Relaxed structures from a DFT study of Ga on Al's site near the interface of Al2O3 on cation-terminated In0.5Ga0.5As(001)

They can include metastable forms and reference structures, such as a clean host or a free molecule. Learned potentials proposed many of the starting structures, and made any amorphous part.

A periodic cell (Al115As96Ga57H4In56O196), relaxed in HSE06:
524
Lattice="11.849 11.7451 0 -11.849 11.7451 0 0.4268 0.5867 31.418" pbc="T T T"
In -5.335 5.64 0.029
In -5.331 17.367 0.019
Ga -2.766 3.127 0.079
O -3.971 10.575 0.133
O 7.863 10.572 0.124
In -11.348 11.835 0.088
In 0.488 11.848 0.056
Ga -2.751 14.879 0.096
Ga 2.671 3.308 0.246
Ga 2.67 15.057 0.236
In -0.426 6.602 0.275
In -0.42 18.349 0.275
In -5.697 11.79 0.469
In 6.142 11.791 0.458
Ga 2.923 9.161 0.83
Ga -2.872 9.261 0.846
Ga 8.965 9.259 0.836
Ga -8.916 9.156 0.862
As 4.402 4.74 1.526
As 4.399 16.488 1.524
As -1.587 4.704 1.656
As -4.189 13.543 1.665
As 7.652 13.541 1.657
As -1.58 16.457 1.665
As -4.305 7.452 1.761
As 1.557 7.465 1.82
As -10.15 13.406 1.836
As 1.695 13.404 1.82
As -4.312 19.191 1.753
As 1.556 19.205 1.833
As -1.288 10.767 1.877
As 10.549 10.762 1.877
As -7.406 10.624 2.021
As 4.434 10.618 2.006
In 0.058 3.215 3.113
In -5.907 15.008 3.079
In 0.064 14.957 3.112
In 5.94 15.008 3.075
Ga 3.117 6.084 3.195
Ga -2.811 12.099 3.23
Ga 9.032 12.101 3.228
Ga 3.118 17.824 3.201
Ga -2.943 6.066 3.257
In -5.831 8.957 3.287
In 6.012 8.957 3.277
In 0.098 9.11 3.308
Ga -2.946 17.816 3.257
In 0.093 20.856 3.31
Ga -8.825 12.09 3.41
Ga 3.02 12.088 3.397
As 1.699 4.627 4.631
As -4.199 10.53 4.632
As 7.645 10.528 4.627
As 1.699 16.368 4.634
As -1.523 1.838 4.711
As -4.314 4.617 4.696
As -7.494 7.594 4.738
As -1.529 7.575 4.68
As 4.354 7.595 4.735
As -7.367 13.549 4.725
As 4.477 13.546 4.716
As -1.519 13.584 4.713
As -4.312 16.364 4.698
As -1.533 19.322 4.682
As -10.154 10.537 4.795
As 1.697 10.538 4.793
In 0.115 6.123 6.113
Ga -2.872 9.072 6.145
Ga 8.973 9.074 6.145
In -5.795 11.99 6.13
In 6.05 11.99 6.125
In 0.114 17.868 6.112
In 0.055 0.31 6.156
Ga -2.909 3.222 6.195
Ga 3.053 3.22 6.168
In -5.854 6.131 6.166
In 5.994 6.133 6.165
Ga -8.805 9.078 6.24
Ga 3.045 9.08 6.239
In 0.057 12.054 6.155
Ga -2.907 14.968 6.195
Ga 3.054 14.96 6.168
As 1.681 1.749 7.629
As -1.503 4.691 7.618
As 4.404 4.681 7.645
As -4.254 7.619 7.619
As 1.664 7.592 7.647
As 7.594 7.62 7.62
As -7.407 10.563 7.64
As -1.52 10.553 7.615
As 4.442 10.564 7.64
As 10.326 10.554 7.615
As -4.244 13.464 7.648
As 1.681 13.492 7.63
As 7.602 13.463 7.646
As -1.503 16.437 7.619
As 4.404 16.424 7.645
As 1.662 19.335 7.647
In 0.076 3.211 9.099
Ga 3.044 6.14 9.108
Ga -2.867 6.16 9.081
In -5.841 9.079 9.111
In 0.06 9.08 9.087
In 6.008 9.079 9.112
Ga -8.798 12.025 9.094
Ga -2.871 12.004 9.111
Ga 3.05 12.024 9.095
Ga 8.976 12.004 9.111
In -5.841 14.953 9.098
In 0.077 14.955 9.098
In 6.007 14.951 9.099
Ga -2.867 17.905 9.081
Ga 3.043 17.883 9.107
In 0.059 20.825 9.086
As -4.233 4.695 10.549
As -10.192 10.554 10.542
As 1.657 10.554 10.544
As -4.233 16.441 10.549
As 1.658 4.7 10.567
As -1.508 7.602 10.577
As 4.422 7.587 10.575
As -4.238 10.535 10.578
As 7.61 10.534 10.58
As -7.439 13.497 10.568
As -1.501 13.475 10.578
As 4.408 13.496 10.57
As 10.348 13.474 10.578
As 1.658 16.444 10.567
As -1.508 19.347 10.577
As 4.422 19.331 10.572
Ga -2.861 3.237 12.015
Ga 3.031 3.235 12.005
Ga -2.888 9.047 12.04
Ga 8.961 9.046 12.041
Ga 3.005 9.053 11.976
In -5.803 12.054 12.019
In 6.043 12.053 12.022
Ga -2.861 14.982 12.015
Ga 3.029 14.979 12.007
Ga 3.005 20.796 11.975
In -5.803 6.15 12.065
In 0.09 6.156 12.079
In 6.048 6.151 12.067
In 0.088 12.007 12.066
In 11.937 12.006 12.064
In 0.09 17.9 12.079
As -7.451 10.521 13.359
As 4.394 10.522 13.363
As 1.653 1.818 13.485
As -1.488 4.658 13.541
As 4.42 4.668 13.486
As -1.533 10.504 13.499
As 10.318 10.501 13.498
As -4.226 13.559 13.488
As 1.65 13.565 13.489
As 7.622 13.559 13.487
As -1.489 16.404 13.543
As 4.418 16.413 13.486
As -4.201 7.587 13.578
As 1.664 7.651 13.551
As -4.2 19.331 13.581
As 1.665 19.394 13.55
Ga -8.772 12.025 14.764
Ga 3.072 12.026 14.769
Ga 3.057 6.13 14.939
In -5.862 9.148 14.884
In 5.985 9.148 14.885
Ga -2.863 12.049 14.9
Ga 8.986 12.046 14.896
Ga 3.057 17.874 14.942
In -5.874 14.953 14.998
In 5.974 14.952 14.997
In 0.086 3.234 15.086
Ga -2.829 6.073 15.07
In -0.036 9.014 15.053
In 0.081 14.979 15.092
Ga -2.826 17.819 15.077
In -0.038 20.752 15.053
As -10.25 10.711 16.216
As 1.593 10.718 16.227
As -4.402 10.773 16.31
As 7.447 10.772 16.307
As -7.33 13.233 16.335
As 4.518 13.234 16.335
As 4.504 7.58 16.378
As 4.508 19.324 16.377
As 1.764 4.715 16.485
As -1.483 13.361 16.493
As 10.371 13.357 16.482
As -4.21 16.296 16.532
As 7.64 16.296 16.527
As 1.763 16.456 16.49
As -1.458 7.459 16.668
As -1.451 19.2 16.677
Ga 2.899 9.064 17.411
Ga 2.906 20.811 17.41
Ga -3.09 9.123 17.497
Ga 8.76 9.12 17.492
Ga -8.768 14.669 17.631
Ga 3.077 14.663 17.638
In -5.43 6.457 17.796
In 6.416 6.459 17.798
In 0.418 0.514 18
In 0.409 12.264 18.019
Ga -2.984 14.579 18.017
Ga 8.872 14.577 18.004
O 1.532 8.011 18.159
O 1.544 19.755 18.16
In 0.483 6.209 18.284
In -5.752 12.149 18.285
In 6.097 12.148 18.283
In 0.504 17.948 18.304
O -4.46 8.168 18.393
O 7.387 8.17 18.39
O 1.624 2.138 18.573
O 1.627 13.881 18.591
O 7.856 13.248 18.927
O -4.003 13.254 18.946
O -7.498 15.087 18.944
H -2.209 3.721 19.024
O 4.345 15.086 18.95
H -2.219 15.469 19.038
O -9.002 10.028 19.089
O 2.844 10.02 19.092
O -3.079 10.169 19.12
O 8.773 10.167 19.113
O 3.394 6.029 19.511
O 3.394 17.772 19.517
Al 1.379 8.994 19.593
O -7.476 12.458 19.61
O 4.363 12.455 19.599
Al 1.388 20.741 19.592
O 0.717 4.636 19.737
O -6.091 10.266 19.676
O 5.758 10.269 19.673
Al 4.6 4.847 19.789
Al -4.604 9.303 19.76
Al 7.246 9.306 19.756
O 0.746 16.382 19.763
Al 4.599 16.59 19.794
O -5.759 17.585 19.789
O 6.087 17.584 19.785
O -0.305 21.103 19.842
O -0.309 9.365 19.854
O -0.197 11.793 19.939
O 11.671 11.784 19.923
Al 1.165 2.975 20.055
Al 10.219 10.649 20.118
Al -1.637 10.651 20.132
Al -7.776 10.799 20.146
Al 4.069 10.797 20.144
Al 1.177 14.716 20.078
O -0.053 6.974 20.449
O -0.025 18.717 20.46
Al -7.447 14.008 20.581
Al 4.406 14.001 20.578
Al 8.045 13.232 20.747
O -0.351 2.511 20.828
Al -3.814 13.235 20.767
O -0.356 14.262 20.825
O -5.546 13.97 20.929
O 6.306 13.962 20.897
O 2.306 20.076 20.948
Al 3.12 6.815 20.995
O 2.289 8.323 20.95
Al 3.129 18.564 20.998
O 2.615 2.942 21.068
O -2.256 12.244 21.126
O 9.609 12.245 21.107
O 2.63 14.686 21.092
Al 0.466 5.526 21.22
O -4.623 8.214 21.194
O 7.228 8.22 21.192
Al 0.488 17.272 21.245
Al -0.809 8.353 21.336
Al -0.801 20.099 21.329
Al -5.618 6.716 21.354
Al 6.224 6.725 21.355
O -2.231 9.539 21.403
O -7.079 15.776 21.371
O 4.786 15.776 21.378
O -2.22 21.291 21.395
O 8.603 14.848 21.498
O -3.253 14.856 21.519
Al -0.402 12.603 21.633
Al 11.465 12.59 21.608
O -8.621 10.633 21.797
O 3.222 10.628 21.794
O 7.388 11.949 21.924
O -4.479 11.952 21.945
Al -1.521 15.043 21.948
Al 6.744 15.44 21.904
Al -5.102 15.45 21.93
Al -1.52 3.289 21.95
O 2.125 5.66 21.962
O 4.577 6.942 21.972
O 2.152 17.416 21.991
O 4.586 18.678 21.981
O -0.862 4.918 22.224
O 4.344 12.945 22.169
O -7.52 12.966 22.183
O -0.857 16.667 22.234
O 6.97 17.189 22.348
Al 3.069 4.096 22.403
O -10.566 12.684 22.385
O 1.279 12.676 22.383
Al 3.1 15.836 22.435
O -4.901 17.203 22.371
O -1.914 7.399 22.473
Al -3.319 8.554 22.491
O 0.372 9.052 22.525
Al 2.188 9.255 22.465
O -1.908 19.151 22.458
Al -3.308 20.314 22.484
O 0.379 20.801 22.516
Al 2.195 21.004 22.465
Al 6.024 12.847 22.609
Al -5.84 12.858 22.626
Al -2.839 11.502 22.811
Al 9.028 11.511 22.797
Al -8.947 12.115 22.819
Al 2.905 12.117 22.811
O -0.953 11.442 23.02
O 10.913 11.447 23.001
O -0.808 14.066 23.248
O -0.802 2.346 23.27
O 6.564 14.449 23.352
O -5.306 14.464 23.39
Al -1.527 6.036 23.489
Al -1.537 17.794 23.487
O 1.65 3.747 23.611
O 4.169 4.787 23.646
O 2.914 8.103 23.626
O 1.636 15.499 23.605
O 2.92 19.85 23.622
O -3.265 9.965 23.66
O 8.603 9.983 23.654
O 4.189 16.508 23.692
Al 1.059 2.068 23.789
Al 3.869 6.587 23.82
O -4.21 7.688 23.831
Al -0.009 10.226 23.811
Al 1.075 13.811 23.786
Al 3.839 18.311 23.794
O -4.18 19.465 23.828
Al -0.007 21.973 23.803
Al -4.521 5.985 24.032
O -2.976 12.913 23.961
O 8.892 12.916 23.951
O 1.824 10.333 24.059
Al -4.564 17.784 24.056
O 1.826 22.073 24.059
O -2.855 5.179 24.242
O -2.865 16.952 24.243
O -0.056 6.359 24.442
O -5.652 12.219 24.396
O 6.218 12.22 24.378
O -9.026 13.001 24.375
O 2.831 13.039 24.352
O -0.064 18.116 24.437
Al -4.478 13.522 24.613
Al 7.384 13.53 24.584
Al 1.234 5.116 24.727
O 5.363 6.89 24.686
Al 1.213 16.863 24.719
O 5.304 18.557 24.737
Al -1.503 13.432 24.905
Al 10.342 13.447 24.921
Al -3.638 8.943 25.091
Al 2.435 8.982 25.085
Al 8.225 8.966 25.087
Al 2.432 20.719 25.085
O 0.272 1.468 25.244
O -0.789 9.56 25.237
O 0.275 13.204 25.23
Ga -6.77 16.27 25.204
Al 5.069 16.433 25.24
O 6.833 16.544 25.24
O 2.66 17.694 25.241
O -0.79 21.314 25.229
O 2.677 5.95 25.254
O -4.978 16.561 25.258
O -5.459 9.549 25.394
O 6.406 9.575 25.406
O -2.338 7.571 25.55
O -2.334 19.328 25.56
Al -3.282 4.153 25.723
Al -0.41 7.771 25.701
Al -3.257 15.901 25.708
Al -0.415 19.525 25.703
O -1.577 3.375 25.808
O -1.569 15.113 25.778
Al -6.422 8.164 25.889
Al 5.442 8.19 25.892
Al -5.732 11.226 25.871
Al 6.123 11.254 25.863
Al -8.148 13.136 25.907
Al 3.725 13.233 25.877
O 7.874 14.273 26.044
O -7.186 14.662 26.031
O 4.645 14.803 25.964
O -3.972 14.28 26.065
O 1.283 8.314 26.204
O 3.764 8.773 26.2
O 1.277 20.067 26.207
O 3.757 20.502 26.204
O 1.075 4.312 26.309
O -2.066 12.252 26.282
O 9.783 12.263 26.294
O 1.063 16.066 26.303
O 4.62 11.844 26.541
O -7.243 11.764 26.572
O -3.223 9.707 26.685
O 8.636 9.715 26.687
Al -1.528 10.511 26.695
Al 10.322 10.517 26.693
Al 0.758 1.051 26.846
Al 0.769 12.805 26.837
O 4.546 5.335 26.924
O 4.552 17.129 26.903
Al 2.653 5.108 27.028
Al 2.644 16.865 27.007
Al -0.385 3.672 27.099
O -0.679 6.574 27.053
Al -2.441 6.663 27.053
O -5.257 7.489 27.089
O 6.605 7.474 27.076
O 0.276 11.187 27.058
O -9.434 13.199 27.147
O 2.424 13.246 27.116
Al -0.394 15.423 27.089
O -0.676 18.323 27.053
Al -2.439 18.407 27.055
O 0.268 22.925 27.064
O -4.873 12.071 27.214
O 6.984 12.07 27.224
O -3.118 5.067 27.257
O -3.08 16.794 27.26
Al -3.355 13.032 27.372
Al 8.49 13.056 27.384
Al 2.634 8.1 27.58
Al 2.633 19.849 27.587
Al 4.869 15.436 27.73
Al -6.976 15.393 27.77
O -0.266 2.074 27.885
O -0.266 13.827 27.867
O 1.951 6.46 27.983
Al -4.189 8.848 28.028
Al 7.668 8.847 28.022
O 1.951 18.21 27.975
Al 5.632 6.325 28.108
Al 5.613 18.099 28.131
O 3.116 3.794 28.215
O -0.994 9.464 28.211
O 3.12 15.573 28.199
O -0.994 21.198 28.205
Al 0.292 6.212 28.448
O 4.199 7.563 28.378
O 6.101 9.694 28.445
Al -6.408 12.102 28.375
Al 5.444 12.152 28.353
Al 0.294 17.96 28.446
O 4.192 19.328 28.407
O -2.957 7.478 28.46
O -5.756 9.725 28.451
O -6.918 13.831 28.521
O 4.933 13.871 28.473
O -3.012 14.419 28.534
O 8.739 14.444 28.529
O -5.549 16.35 28.464
O 6.265 16.391 28.481
O -2.959 19.217 28.466
Al 0.395 10.428 28.613
Al 0.399 22.149 28.609
O -0.062 4.5 28.69
O 1.993 9.54 28.667
Al 3.103 13.719 28.749
Al -3.806 15.967 28.718
Al 8.002 15.996 28.723
O -0.066 16.25 28.684
O 1.991 21.271 28.682
O -2.593 12.065 28.833
Al -8.749 13.685 28.776
O 9.267 12.093 28.853
O 3.745 11.919 29.133
O -8.112 11.891 29.161
Al -1.265 13.168 29.222
Al 10.643 13.114 29.253
Al -6.626 8.578 29.428
Al 5.221 8.553 29.413
Al -1.829 8.482 29.453
O -3.378 9.513 29.507
O 8.482 9.525 29.495
Al -1.829 20.226 29.452
O 6.187 7.089 29.746
O -0.381 7.191 29.68
Al 3.061 10.484 29.737
O -0.071 11.783 29.714
O -0.375 18.939 29.68
O -0.044 23.494 29.73
O -5.65 7.125 29.756
Al -8.802 10.464 29.769
Al -3.755 11.163 29.788
Al 8.087 11.173 29.776
O -5.307 12.031 29.848
O 6.531 12.04 29.834
O 1.735 2.119 29.933
O 1.744 13.885 29.912
Al 0.657 3.529 30.026
Al 0.656 15.284 30.018
O -3.537 4.764 30.447
O -3.523 16.488 30.442
O -0.95 2.674 30.559
O -7.647 9.375 30.589
O 4.199 9.376 30.561
O -0.946 14.434 30.563
H -7.703 14.996 30.698
H 4.148 15.007 30.685
O 1.5 4.636 31.079
O 1.499 16.392 31.073
O -1.393 8.79 31.183
O 2.166 10.783 31.22
O -1.397 20.532 31.182
O -9.689 10.761 31.254
